Relaxed structures from a DFT study of Be on Si's site at the C core of the basal 90° Shockley partial in SiC (P63mc)

They can include metastable forms and reference structures, such as a clean host or a free molecule. Learned potentials proposed many of the starting structures, and made any amorphous part.

The defect in the dipole's cell (BeC448Si447), relaxed in r2SCAN:
896
Lattice="19.5527 -20.1928 -1.5565 17.7566 20.1928 1.5522 0 0 12.3107" pbc="T T T"
Si 9.017 -2.486 -0.167
C 8.896 -5.494 -0.059
C 17.578 -17.965 -0.014
Si 19.368 -17.341 -0.01
C 19.454 -15.449 -0.011
Si 15.938 -14.794 -0.011
Si 21.241 -14.823 -0.013
C 15.97 -12.905 -0.011
C 21.283 -12.921 -0.014
Si 14.205 -12.274 -0.011
Si 19.511 -12.287 -0.012
Si 24.852 -12.309 -0.021
C 14.205 -10.402 -0.011
C 19.521 -10.396 -0.011
C 24.866 -10.399 -0.015
Si 12.43 -9.787 -0.013
Si 17.742 -9.764 -0.01
Si 23.083 -9.755 -0.012
Si 28.433 -9.761 -0.016
C 12.413 -7.915 -0.017
C 17.721 -7.873 -0.009
C 23.077 -7.845 -0.009
C 28.442 -7.832 -0.009
Si 8.889 -7.347 -0.034
Si 14.173 -7.282 -0.009
Si 19.489 -7.24 -0.009
Si 24.858 -7.198 -0.008
Si 30.235 -7.206 -0.017
C 14.135 -5.413 -0.003
C 19.437 -5.351 -0.007
C 24.83 -5.286 -0.003
C 30.261 -5.289 -0.021
Si 10.659 -4.863 -0.01
Si 5.41 -4.808 -0.02
Si 15.874 -4.746 -0.004
Si 21.201 -4.706 -0.008
Si 32.081 -4.69 -0.011
Si 26.619 -4.618 0.031
C 10.686 -3.035 -0.008
C 5.491 -2.921 -0.019
C 15.776 -2.857 0.007
C 21.086 -2.811 -0.011
C 32.163 -2.784 -0.016
Si 13.967 -2.282 -0.019
Si 3.789 -2.237 0.01
Si 19.264 -2.199 -0.005
Si 24.641 -2.115 0.012
Si 30.375 -2.108 -0.029
C 13.786 -0.379 0.029
C 19.055 -0.313 -0.003
C 36.01 -0.304 -0.006
C 26.564 -2.684 0.092
C 4.057 -0.344 0.068
Si 5.933 0.245 0.118
Si 12.026 0.225 0.124
Si 27.169 0.538 0.372
Si 9.413 0.187 1.256
C 8.071 -3.023 1.368
Si 25.078 0.535 1.404
C 8.965 2.08 1.4
C 20.23 -17.98 1.532
Si 22.036 -17.361 1.534
C 22.118 -15.466 1.527
C 16.805 -15.433 1.527
Si 18.583 -14.808 1.526
Si 23.917 -14.85 1.519
C 13.326 -12.882 1.529
C 18.623 -12.912 1.526
C 23.953 -12.939 1.52
Si 16.856 -12.281 1.527
Si 22.177 -12.294 1.524
C 11.55 -10.409 1.528
C 16.86 -10.399 1.528
C 22.191 -10.394 1.527
C 27.54 -10.41 1.522
Si 9.774 -9.804 1.525
Si 15.085 -9.776 1.529
Si 20.408 -9.761 1.528
Si 25.76 -9.754 1.524
C 9.766 -7.939 1.513
C 15.065 -7.896 1.529
C 20.392 -7.862 1.53
C 25.762 -7.832 1.529
Si 11.534 -7.322 1.527
Si 16.825 -7.256 1.53
Si 22.167 -7.225 1.53
Si 27.549 -7.188 1.534
C 6.258 -5.451 1.517
C 11.515 -5.465 1.535
C 16.775 -5.372 1.534
C 22.12 -5.331 1.532
C 27.557 -5.268 1.547
Si 8.033 -4.882 1.463
Si 13.248 -4.79 1.532
Si 18.528 -4.726 1.533
Si 23.892 -4.676 1.534
Si 29.385 -4.656 1.533
C 2.889 -2.87 1.541
C 13.176 -2.901 1.548
C 18.415 -2.833 1.536
C 23.776 -2.781 1.536
C 29.455 -2.759 1.533
Si 6.369 -2.356 1.526
Si 11.405 -2.334 1.511
Si 16.61 -2.221 1.54
Si 21.938 -2.175 1.533
Si 33.117 -2.174 1.527
C 1.344 -0.317 1.549
C 21.692 -0.292 1.531
C 33.36 -0.281 1.5
Si 19.892 0.327 1.54
Si 35.16 0.336 1.524
Si 29.925 0.395 1.524
C 3.351 2.195 1.549
C 14.383 2.174 1.549
C 19.725 2.221 1.542
Si 5.177 2.798 1.542
Si 10.755 2.754 1.514
Si 16.156 2.819 1.546
Si 21.468 2.865 1.54
Si 31.857 2.894 1.544
C 5.247 4.697 1.533
C 10.685 4.654 1.529
C 16.067 4.711 1.542
C 21.396 4.75 1.545
C 31.92 4.78 1.543
Si 7.054 5.307 1.506
Si 12.47 5.313 1.539
Si 17.838 5.355 1.543
Si 28.425 5.46 1.549
C 7.077 7.228 1.525
C 12.442 7.223 1.54
C 17.798 7.25 1.543
C 23.119 7.285 1.548
C 28.426 7.324 1.544
Si 10.654 7.853 1.537
Si 16.013 7.869 1.543
Si 21.342 7.889 1.545
Si 26.651 7.918 1.549
C 10.658 9.771 1.541
C 16.007 9.764 1.544
C 21.33 9.768 1.543
C 26.645 9.78 1.539
Si 14.23 10.401 1.543
Si 19.559 10.397 1.544
Si 24.87 10.387 1.541
C 14.252 12.308 1.546
C 19.574 12.288 1.544
C 24.869 12.257 1.536
Si 16.041 12.929 1.546
Si 21.349 12.901 1.543
C 16.096 14.823 1.549
C 21.392 14.783 1.543
Si 17.892 15.45 1.549
Si 27.661 -2.093 1.608
C 11.149 -0.431 1.6
C 16.393 -0.332 1.559
Si 3.151 0.303 1.565
Si 14.576 0.276 1.584
C 30.082 2.288 1.559
C 24.91 2.387 1.552
Si 26.662 2.992 1.603
C 26.664 4.848 1.574
Si 23.147 5.405 1.552
C 18.005 17.346 1.555
Si 16.256 17.994 1.552
C 28.155 -0.239 1.738
C 6.742 -0.522 1.758
C 8.267 -0.54 2.485
Si 8.816 -2.368 2.918
Si 8.886 -7.339 3.048
C 8.881 -5.477 3.024
Si 24.682 -2.119 3.045
C 24.409 -0.237 3.001
C 30.819 -0.249 3.015
Si 22.553 0.36 3.05
Si 7.932 2.716 2.972
C 7.953 4.638 3.022
C 17.573 -17.964 3.065
Si 19.364 -17.341 3.068
C 19.451 -15.448 3.066
Si 15.948 -14.781 3.067
Si 21.239 -14.822 3.065
C 15.977 -12.898 3.067
C 21.282 -12.92 3.063
Si 14.208 -12.277 3.069
Si 19.51 -12.287 3.066
Si 24.854 -12.311 3.056
C 14.207 -10.405 3.068
C 19.52 -10.396 3.067
C 24.867 -10.399 3.063
Si 12.433 -9.794 3.066
Si 17.741 -9.766 3.068
Si 23.084 -9.756 3.065
Si 28.433 -9.76 3.064
C 12.42 -7.927 3.062
C 17.721 -7.875 3.069
C 23.077 -7.845 3.068
C 28.442 -7.831 3.074
Si 14.176 -7.284 3.066
Si 19.489 -7.241 3.069
Si 24.859 -7.199 3.068
Si 30.235 -7.206 3.075
C 14.137 -5.409 3.069
C 19.437 -5.352 3.072
C 24.833 -5.289 3.069
C 30.263 -5.29 3.084
Si 5.41 -4.817 3.067
Si 10.625 -4.83 3.053
Si 15.877 -4.748 3.073
Si 21.2 -4.708 3.071
Si 32.088 -4.697 3.074
Si 26.622 -4.621 3.076
C 5.495 -2.939 3.073
C 10.581 -2.935 3.059
C 15.775 -2.854 3.081
C 21.082 -2.816 3.072
C 32.183 -2.803 3.079
C 26.572 -2.688 3.079
Si 13.983 -2.255 3.086
Si 3.783 -2.248 3.08
Si 19.264 -2.2 3.075
Si 30.412 -2.112 3.07
C 13.698 -0.368 3.14
C 3.97 -0.349 3.108
C 19.046 -0.315 3.073
C 36 -0.302 3.074
Si 5.76 0.24 3.145
Si 0.502 0.321 3.092
Si 17.247 0.309 3.087
Si 32.562 0.361 3.052
C 6.064 2.131 3.064
C 11.661 2.116 3.084
C 17.071 2.204 3.082
C 22.354 2.247 3.082
C 32.709 2.255 3.077
C 27.526 2.377 3.149
Si 13.455 2.779 3.088
Si 18.825 2.843 3.079
Si 24.07 2.93 3.102
Si 34.484 2.871 3.076
Si 29.276 3 3.093
C 13.376 4.678 3.079
C 18.741 4.731 3.081
C 24.03 4.802 3.101
C 29.299 4.851 3.083
Si 9.758 5.277 3.064
Si 15.158 5.334 3.082
Si 20.501 5.374 3.083
Si 25.782 5.446 3.108
Si 31.069 5.437 3.082
C 9.757 7.205 3.074
C 15.122 7.238 3.081
C 20.463 7.264 3.083
C 25.77 7.313 3.092
Si 7.977 7.863 3.068
Si 13.333 7.859 3.081
Si 18.683 7.878 3.082
Si 23.994 7.906 3.086
Si 29.31 7.921 3.083
C 13.332 9.766 3.082
C 18.673 9.766 3.082
C 23.984 9.773 3.08
Si 11.553 10.418 3.081
Si 16.899 10.399 3.082
Si 22.213 10.392 3.082
C 11.569 12.342 3.085
C 16.919 12.297 3.084
C 22.219 12.273 3.081
Si 18.701 12.918 3.084
Si 23.993 12.87 3.075
Si 13.367 12.95 3.084
C 18.754 14.808 3.087
C 13.412 14.851 3.085
Si 20.54 15.428 3.085
Si 15.222 15.467 3.087
C 15.328 17.365 3.088
Si 18.91 17.979 3.094
Si 11.823 0.214 3.196
Si 27.875 0.565 3.444
Si 8.334 0.212 4.301
C 8.055 -3.008 4.5
Si 29.969 0.54 4.473
C 8.792 2.079 4.498
C 20.228 -17.978 4.606
Si 22.033 -17.358 4.608
C 22.117 -15.464 4.602
C 16.803 -15.435 4.606
Si 18.582 -14.809 4.606
Si 23.916 -14.848 4.594
C 13.322 -12.889 4.608
C 18.623 -12.913 4.606
C 23.953 -12.938 4.595
Si 16.856 -12.28 4.607
Si 22.177 -12.294 4.601
C 11.55 -10.409 4.605
C 16.86 -10.398 4.608
C 22.191 -10.394 4.604
C 27.539 -10.41 4.599
Si 9.774 -9.806 4.601
Si 15.084 -9.774 4.607
Si 20.409 -9.76 4.606
Si 25.76 -9.753 4.602
C 9.767 -7.943 4.587
C 15.064 -7.892 4.607
C 20.394 -7.86 4.608
C 25.761 -7.83 4.608
Si 11.531 -7.321 4.592
Si 16.825 -7.256 4.608
Si 22.17 -7.222 4.607
Si 27.544 -7.179 4.613
C 6.258 -5.462 4.598
C 11.51 -5.458 4.586
C 16.774 -5.372 4.611
C 22.127 -5.325 4.609
C 27.535 -5.244 4.625
Si 8.023 -4.869 4.561
Si 13.252 -4.799 4.607
Si 18.527 -4.727 4.611
Si 23.904 -4.668 4.607
Si 29.339 -4.605 4.609
C 2.889 -2.865 4.62
C 13.186 -2.919 4.615
C 18.414 -2.834 4.614
C 23.81 -2.766 4.599
C 29.337 -2.631 4.605
Si 11.419 -2.369 4.628
Si 6.375 -2.301 4.61
Si 16.613 -2.22 4.619
Si 21.95 -2.173 4.603
Si 33.128 -2.174 4.609
C 1.357 -0.317 4.639
C 16.405 -0.332 4.624
C 21.693 -0.292 4.58
C 33.36 -0.282 4.607
Si 14.596 0.283 4.642
Si 19.891 0.327 4.602
Si 35.158 0.337 4.617
Si 25.118 0.387 4.6
C 3.364 2.189 4.632
C 14.397 2.178 4.622
C 19.72 2.22 4.617
C 24.957 2.286 4.633
C 30.14 2.391 4.622
Si 10.683 2.684 4.597
Si 5.197 2.784 4.625
Si 16.162 2.823 4.621
Si 21.462 2.865 4.618
Si 31.89 2.937 4.618
C 10.653 4.618 4.609
C 5.254 4.688 4.612
C 16.072 4.713 4.619
C 21.393 4.752 4.621
C 26.662 4.835 4.65
C 31.94 4.809 4.619
Si 7.061 5.294 4.585
Si 12.453 5.294 4.615
Si 17.841 5.356 4.62
Si 23.14 5.418 4.628
Si 28.425 5.449 4.632
C 7.08 7.221 4.602
C 12.435 7.214 4.617
C 17.799 7.251 4.621
C 23.115 7.292 4.625
C 28.426 7.317 4.624
Si 10.652 7.854 4.613
Si 16.014 7.87 4.62
Si 21.34 7.891 4.622
Si 26.652 7.916 4.627
C 10.657 9.771 4.618
C 16.007 9.765 4.621
C 21.328 9.768 4.62
C 26.644 9.777 4.617
Si 14.23 10.404 4.62
Si 19.558 10.397 4.621
Si 24.87 10.387 4.618
C 14.251 12.311 4.623
C 19.572 12.287 4.622
C 24.869 12.257 4.613
Si 16.041 12.93 4.623
Si 21.347 12.898 4.621
C 16.096 14.824 4.625
C 21.389 14.78 4.622
Si 17.892 15.451 4.626
C 18.003 17.349 4.631
Si 16.252 17.994 4.629
Si 27.379 -2.064 4.674
C 6.589 -0.403 4.686
Si 3.174 0.298 4.664
Si 26.668 2.974 4.676
C 11.026 -0.535 4.833
C 26.893 -0.232 4.799
C 9.486 -0.556 5.505
Si 8.98 -2.391 5.974
C 17.578 -17.965 6.141
Si 19.368 -17.342 6.145
C 19.454 -15.449 6.144
Si 15.938 -14.795 6.144
Si 21.241 -14.823 6.143
C 15.97 -12.905 6.145
C 21.283 -12.921 6.141
Si 14.205 -12.274 6.145
Si 19.511 -12.287 6.143
Si 24.852 -12.309 6.134
C 14.204 -10.402 6.144
C 19.521 -10.396 6.144
C 24.865 -10.398 6.141
Si 12.429 -9.788 6.144
Si 17.742 -9.765 6.145
Si 23.083 -9.755 6.143
Si 28.433 -9.761 6.139
C 12.412 -7.915 6.14
C 17.722 -7.873 6.147
C 23.077 -7.845 6.146
C 28.442 -7.832 6.146
Si 8.885 -7.35 6.124
Si 14.172 -7.282 6.146
Si 19.49 -7.24 6.147
Si 24.858 -7.198 6.147
Si 30.235 -7.206 6.138
C 8.891 -5.502 6.096
C 14.132 -5.406 6.149
C 19.438 -5.351 6.149
C 30.261 -5.289 6.135
Si 10.649 -4.884 6.141
Si 5.408 -4.812 6.135
Si 21.202 -4.706 6.147
Si 32.081 -4.69 6.144
C 10.657 -3.054 6.144
C 5.486 -2.927 6.135
C 21.088 -2.811 6.145
C 32.163 -2.784 6.139
Si 30.375 -2.108 6.127
C 24.233 -0.261 6.104
C 36.01 -0.304 6.149
C 30.642 -0.216 6.08
Si 22.489 0.351 6.13
Si 32.496 0.371 6.125
C 11.688 2.119 6.139
Si 7.948 2.725 6.086
C 7.955 4.646 6.122
Si 9.758 5.282 6.143
Si 7.977 7.863 6.145
C 24.83 -5.286 6.153
Si 15.876 -4.749 6.151
Si 26.619 -4.618 6.187
C 15.776 -2.857 6.157
C 26.564 -2.684 6.247
Si 13.989 -2.259 6.164
Si 3.787 -2.238 6.164
Si 19.266 -2.199 6.151
Si 24.641 -2.115 6.168
C 13.784 -0.368 6.183
C 4.048 -0.345 6.223
C 19.055 -0.312 6.153
Si 11.993 0.224 6.223
Si 0.496 0.323 6.166
Si 17.24 0.309 6.167
C 6.094 2.141 6.179
C 17.067 2.203 6.162
C 22.345 2.247 6.152
C 32.697 2.256 6.155
C 27.514 2.355 6.228
Si 13.466 2.792 6.152
Si 18.825 2.84 6.159
Si 24.065 2.935 6.155
Si 29.267 2.948 6.176
Si 34.48 2.868 6.158
C 13.382 4.686 6.155
C 18.74 4.729 6.16
C 24.027 4.804 6.16
C 29.292 4.82 6.169
Si 15.16 5.337 6.156
Si 20.501 5.373 6.161
Si 25.782 5.444 6.182
Si 31.062 5.426 6.16
C 9.758 7.209 6.151
C 15.123 7.239 6.158
C 20.463 7.263 6.161
C 25.769 7.311 6.168
Si 13.334 7.858 6.155
Si 18.683 7.878 6.16
Si 23.994 7.905 6.164
Si 29.31 7.921 6.161
C 13.334 9.764 6.158
C 18.672 9.765 6.16
C 23.984 9.772 6.158
Si 11.555 10.414 6.158
Si 16.899 10.398 6.16
Si 22.212 10.391 6.159
C 11.575 12.331 6.162
C 16.919 12.297 6.162
C 22.218 12.271 6.158
Si 13.369 12.948 6.164
Si 18.7 12.918 6.162
Si 23.992 12.866 6.154
C 13.418 14.847 6.167
C 18.753 14.809 6.164
Si 20.539 15.43 6.163
Si 15.225 15.465 6.166
C 15.335 17.364 6.169
Si 18.911 17.98 6.174
Si 5.921 0.243 6.272
Si 27.169 0.538 6.527
Si 9.406 0.207 7.335
C 8.066 -3.022 7.518
Si 8.032 -4.87 7.615
Si 25.078 0.535 7.56
C 8.965 2.1 7.56
C 20.23 -17.98 7.687
Si 22.036 -17.361 7.689
C 22.118 -15.466 7.683
C 16.805 -15.432 7.682
Si 18.583 -14.808 7.682
Si 23.917 -14.85 7.675
C 13.325 -12.882 7.684
C 18.623 -12.912 7.682
C 23.953 -12.939 7.675
Si 16.856 -12.281 7.682
Si 22.177 -12.294 7.68
C 11.549 -10.408 7.684
C 16.86 -10.398 7.683
C 22.191 -10.394 7.682
C 27.54 -10.409 7.677
Si 9.774 -9.803 7.682
Si 15.084 -9.776 7.684
Si 20.408 -9.761 7.684
Si 25.76 -9.754 7.68
C 9.765 -7.938 7.67
C 15.064 -7.895 7.683
C 20.392 -7.862 7.686
C 25.762 -7.832 7.685
Si 11.531 -7.317 7.686
Si 16.824 -7.255 7.686
Si 22.167 -7.225 7.685
Si 27.549 -7.188 7.69
C 6.258 -5.453 7.672
C 11.509 -5.46 7.69
C 16.775 -5.371 7.688
C 22.12 -5.331 7.687
C 27.557 -5.268 7.702
Si 13.244 -4.786 7.689
Si 18.527 -4.726 7.688
Si 23.892 -4.676 7.689
Si 29.385 -4.656 7.688
C 2.889 -2.871 7.697
C 13.17 -2.898 7.696
C 18.415 -2.833 7.689
C 23.776 -2.781 7.692
C 29.455 -2.759 7.689
Si 6.371 -2.359 7.677
Si 11.394 -2.327 7.702
Si 16.608 -2.22 7.7
Si 21.938 -2.175 7.689
Si 33.117 -2.174 7.682
C 11.147 -0.424 7.737
C 1.342 -0.317 7.705
C 16.391 -0.332 7.714
C 21.692 -0.292 7.686
C 33.36 -0.281 7.656
Si 3.147 0.303 7.72
Si 14.57 0.278 7.741
Si 19.892 0.327 7.696
Si 35.16 0.336 7.679
Si 29.925 0.395 7.68
C 3.349 2.194 7.704
C 14.381 2.174 7.705
C 19.724 2.221 7.697
C 30.082 2.288 7.714
C 24.91 2.387 7.707
Si 5.176 2.798 7.694
Si 10.751 2.756 7.665
Si 16.154 2.819 7.701
Si 21.468 2.865 7.696
Si 31.857 2.894 7.699
C 5.247 4.698 7.688
C 10.687 4.659 7.685
C 16.067 4.711 7.697
C 21.396 4.75 7.701
C 26.664 4.848 7.73
C 31.92 4.78 7.699
Si 7.053 5.31 7.66
Si 12.47 5.314 7.693
Si 17.838 5.354 7.698
Si 23.147 5.405 7.707
Si 28.425 5.459 7.704
C 7.077 7.23 7.68
C 12.443 7.225 7.695
C 17.798 7.25 7.699
C 23.119 7.284 7.704
C 28.426 7.324 7.699
Si 10.655 7.854 7.692
Si 16.013 7.869 7.698
Si 21.342 7.888 7.7
Si 26.651 7.918 7.705
C 10.658 9.771 7.696
C 16.007 9.764 7.699
C 21.329 9.766 7.699
C 26.645 9.779 7.696
Si 14.23 10.401 7.699
Si 19.559 10.396 7.699
Si 24.869 10.385 7.697
C 14.252 12.308 7.702
C 19.572 12.287 7.7
C 24.867 12.253 7.692
Si 16.041 12.929 7.702
Si 21.348 12.899 7.698
C 16.096 14.823 7.704
C 21.389 14.781 7.698
Si 17.892 15.449 7.705
C 18.005 17.346 7.71
Si 16.256 17.994 7.707
Si 27.661 -2.093 7.763
Si 26.662 2.992 7.758
C 6.729 -0.521 7.897
C 28.155 -0.239 7.893
C 8.254 -0.521 8.58
Si 8.843 -2.354 9.052
Si 7.932 2.726 9.116
C 17.573 -17.964 9.221
Si 19.364 -17.34 9.224
C 19.451 -15.448 9.222
Si 15.948 -14.781 9.222
Si 21.239 -14.822 9.22
C 15.976 -12.897 9.223
C 21.282 -12.92 9.219
Si 14.208 -12.275 9.224
Si 19.51 -12.287 9.221
Si 24.854 -12.311 9.212
C 14.206 -10.404 9.223
C 19.52 -10.396 9.223
C 24.867 -10.399 9.218
Si 12.432 -9.791 9.222
Si 17.741 -9.766 9.223
Si 23.084 -9.756 9.221
Si 28.433 -9.76 9.219
C 12.419 -7.924 9.218
C 17.72 -7.874 9.224
C 23.077 -7.845 9.224
C 28.442 -7.831 9.229
Si 8.886 -7.33 9.204
Si 14.175 -7.281 9.22
Si 19.488 -7.241 9.225
Si 24.859 -7.199 9.224
Si 30.235 -7.206 9.231
C 8.881 -5.467 9.18
C 14.136 -5.411 9.22
C 19.436 -5.352 9.227
C 24.832 -5.289 9.225
C 30.263 -5.29 9.239
Si 5.412 -4.815 9.219
Si 10.622 -4.793 9.209
Si 15.872 -4.743 9.227
Si 21.199 -4.708 9.226
Si 32.088 -4.697 9.23
Si 26.622 -4.621 9.231
C 5.499 -2.937 9.229
C 10.578 -2.917 9.21
C 15.77 -2.851 9.229
C 21.08 -2.816 9.227
C 32.183 -2.803 9.234
C 26.572 -2.688 9.234
Si 3.785 -2.249 9.235
Si 19.261 -2.201 9.231
Si 24.682 -2.119 9.2
Si 30.412 -2.112 9.225
C 19.044 -0.315 9.229
C 36 -0.302 9.23
C 24.409 -0.237 9.157
C 30.819 -0.249 9.17
Si 0.501 0.321 9.248
Si 17.244 0.308 9.242
Si 22.553 0.36 9.205
Si 32.562 0.361 9.207
C 6.062 2.131 9.216
C 11.659 2.114 9.24
C 17.07 2.203 9.237
C 22.354 2.247 9.237
C 32.709 2.255 9.232
Si 13.456 2.778 9.244
Si 18.825 2.842 9.234
Si 34.484 2.871 9.231
Si 29.276 3 9.249
C 7.952 4.644 9.178
C 13.375 4.677 9.235
C 18.741 4.73 9.236
C 29.299 4.852 9.239
Si 9.758 5.28 9.217
Si 15.157 5.333 9.237
Si 20.5 5.374 9.238
Si 31.069 5.437 9.238
C 9.758 7.207 9.229
C 15.121 7.237 9.237
C 20.463 7.263 9.239
C 25.77 7.313 9.248
Si 7.977 7.863 9.223
Si 13.333 7.859 9.236
Si 18.683 7.878 9.237
Si 23.994 7.906 9.242
Si 29.31 7.921 9.239
C 13.332 9.766 9.238
C 18.672 9.765 9.238
C 23.984 9.773 9.237
Si 11.553 10.418 9.236
Si 16.899 10.399 9.238
Si 22.212 10.392 9.237
C 11.569 12.342 9.24
C 16.919 12.297 9.24
C 22.218 12.272 9.236
Si 18.7 12.918 9.24
Si 23.992 12.871 9.23
Si 13.367 12.95 9.239
C 18.754 14.808 9.242
C 13.412 14.851 9.241
Si 20.54 15.427 9.24
Si 15.222 15.467 9.243
C 15.328 17.365 9.244
Si 18.91 17.979 9.25
Si 13.955 -2.269 9.266
C 13.694 -0.371 9.297
C 3.967 -0.35 9.264
Si 5.753 0.24 9.289
Si 11.834 0.199 9.313
C 27.526 2.377 9.304
Si 24.07 2.93 9.257
C 24.03 4.802 9.257
Si 25.782 5.447 9.263
Si 27.875 0.565 9.599
Si 8.304 0.218 10.355
Si 29.969 0.54 10.628
Si 23.917 -14.848 10.75
C 9.768 -7.94 10.741
Si 11.531 -7.31 10.747
C 11.511 -5.449 10.742
Si 8.032 -4.859 10.715
C 8.069 -2.966 10.659
C 21.693 -0.293 10.736
C 8.776 2.083 10.653
Si 10.681 2.687 10.748
Si 7.061 5.295 10.741
C 20.229 -17.978 10.761
Si 22.034 -17.358 10.764
C 22.117 -15.464 10.757
C 16.803 -15.435 10.761
Si 18.582 -14.809 10.762
C 13.322 -12.889 10.763
C 18.622 -12.913 10.761
C 23.953 -12.938 10.751
Si 16.856 -12.28 10.762
Si 22.177 -12.294 10.757
C 11.55 -10.409 10.76
C 16.86 -10.398 10.763
C 22.191 -10.394 10.76
C 27.539 -10.411 10.754
Si 9.775 -9.803 10.755
Si 15.084 -9.773 10.762
Si 20.408 -9.76 10.761
Si 25.76 -9.754 10.758
C 15.063 -7.892 10.762
C 20.394 -7.86 10.763
C 25.761 -7.83 10.763
Si 16.823 -7.254 10.763
Si 22.17 -7.222 10.763
Si 27.544 -7.179 10.768
C 6.265 -5.448 10.754
C 16.772 -5.371 10.766
C 22.126 -5.325 10.764
C 27.535 -5.244 10.781
Si 13.26 -4.782 10.763
Si 18.525 -4.726 10.766
Si 23.903 -4.669 10.762
Si 29.339 -4.605 10.765
C 2.891 -2.864 10.776
C 13.197 -2.937 10.774
C 18.411 -2.834 10.769
C 23.81 -2.766 10.755
Be 11.468 -2.727 10.75
C 29.337 -2.631 10.761
Si 6.375 -2.292 10.765
Si 16.604 -2.224 10.773
Si 21.949 -2.173 10.759
Si 33.128 -2.174 10.764
Si 27.379 -2.064 10.829
C 6.596 -0.4 10.834
C 1.358 -0.317 10.796
C 16.401 -0.333 10.78
C 33.36 -0.282 10.762
Si 3.176 0.299 10.821
Si 14.592 0.279 10.795
Si 19.891 0.327 10.757
Si 35.158 0.337 10.772
Si 25.118 0.387 10.756
C 3.365 2.189 10.788
C 14.399 2.177 10.777
C 19.72 2.22 10.772
C 24.957 2.286 10.788
C 30.14 2.391 10.777
Si 5.197 2.783 10.779
Si 16.164 2.822 10.775
Si 21.462 2.865 10.773
Si 31.89 2.937 10.773
Si 26.668 2.974 10.832
C 10.653 4.617 10.764
C 5.254 4.687 10.768
C 16.072 4.712 10.775
C 21.393 4.752 10.777
C 26.662 4.835 10.805
C 31.94 4.809 10.775
Si 12.453 5.294 10.77
Si 17.841 5.356 10.775
Si 23.14 5.418 10.783
Si 28.425 5.449 10.787
C 7.08 7.221 10.759
C 12.435 7.213 10.772
C 17.799 7.251 10.776
C 23.115 7.293 10.781
C 28.426 7.317 10.78
Si 10.652 7.854 10.769
Si 16.014 7.869 10.775
Si 21.34 7.892 10.778
Si 26.652 7.917 10.783
C 10.658 9.771 10.773
C 16.007 9.765 10.776
C 21.328 9.77 10.777
C 26.644 9.778 10.773
Si 14.23 10.404 10.776
Si 19.558 10.397 10.777
Si 24.871 10.389 10.774
C 14.251 12.311 10.778
C 19.573 12.288 10.778
C 24.869 12.26 10.769
Si 16.041 12.93 10.779
Si 21.348 12.9 10.776
C 16.096 14.825 10.781
C 21.391 14.781 10.778
Si 17.892 15.451 10.782
C 18.004 17.349 10.787
Si 16.252 17.994 10.785
C 10.918 -0.284 11.023
C 26.893 -0.232 10.955
C 9.604 -0.453 11.484
C 30.642 -0.216 12.235
Si 7.941 2.719 12.237
C 24.233 -0.261 12.26
Si 0.497 0.323 12.322
Si 17.24 0.308 12.321
Si 22.489 0.351 12.285
Si 32.495 0.371 12.28
C 6.094 2.14 12.336
C 11.697 2.121 12.295
C 17.068 2.202 12.318
C 22.345 2.247 12.308
C 32.697 2.256 12.311
Si 13.477 2.794 12.306
Si 18.825 2.84 12.314
Si 24.065 2.935 12.311
Si 29.267 2.948 12.332
Si 34.48 2.868 12.313
C 7.957 4.641 12.28
C 13.382 4.686 12.31
C 18.741 4.729 12.315
C 24.027 4.804 12.315
C 29.292 4.82 12.325
Si 9.757 5.281 12.298
Si 15.162 5.338 12.312
Si 20.501 5.373 12.316
Si 25.782 5.444 12.337
Si 31.062 5.426 12.316
C 9.758 7.208 12.306
C 15.123 7.239 12.313
C 20.463 7.263 12.317
C 25.769 7.312 12.324
Si 7.977 7.863 12.301
Si 13.334 7.858 12.311
Si 18.683 7.878 12.316
Si 23.994 7.906 12.319
Si 29.31 7.922 12.316
C 13.333 9.763 12.313
C 18.672 9.766 12.316
C 23.985 9.773 12.314
Si 11.555 10.413 12.313
Si 16.899 10.399 12.316
Si 22.214 10.394 12.315
C 11.575 12.331 12.318
C 16.919 12.298 12.317
C 22.221 12.276 12.314
Si 13.369 12.948 12.319
Si 18.701 12.919 12.317
Si 23.997 12.872 12.309
C 13.418 14.847 12.323
C 18.754 14.809 12.319
Si 20.54 15.431 12.319
Si 15.225 15.466 12.321
C 15.335 17.364 12.324
Si 18.912 17.98 12.33
C 27.514 2.355 12.383
